We ran r2SCAN on ScAgGe (P-62m) and found that its ΔE<sub>f</sub> is -0.6 eV atom⁻¹.